Simulation summary

CsRuIr2As3 (F222) was studied in r²SCAN, where its crystallographic density D_x equals 7.61 g/cm^3, its signed distance to the hull of all other phases (positive above) equals 30 meV/atom, its atomisation energy per atom equals 4.77 eV per atom and its electronic density of states at the Fermi level N(E_F) equals 0.21 per eV per atom.

Mn5O8 (R-3m) was studied in r2SCAN+U, where its formation energy equals -1.97 eV per atom.

Within r2SCAN+U, CaCdMn11Al7Si11O44(AsO4) (P1) is found to have a formation energy of -2.81 eV per atom.

Within r²SCAN, the Li3La2As3 (11-21) surface (P63/mcm) (remark: on (11−21), N next to La and Li, H to As, La and Li) is found to have a DFT-r2SCAN reaction barrier for NH3 dissociation starting from the free molecule and clean surface of 0.04 eV, a r2SCAN E_act for NH3_ads dissociation of 0.93 eV and an E_TS for NH3 dissociation in r2SCAN of 0.04 eV.

VSeS (R3m) was studied in r²SCAN, where its formation energy equals -0.92 eV per atom.

Within r²SCAN, Ca2WTeO8 (P2/c) is found to have a shear modulus G of 39 GPa and an elastic modulus (E) of 102 GPa.

Co4TlAs12 (Im-3) was studied in r²SCAN, where its volume equals 16.9 Å3/atom.

Within r2SCAN+rVV10, CrGeTe2 (P4/mmm) is found to have a largest atomic magnetic moment of 3.87 μ_B, a J_s of 0.48 T, a spin polarization ratio at the Fermi energy (absolute value) of 100 % and an E(lowest non-FM order) − E(FM) of 38 meV per magnetic atom.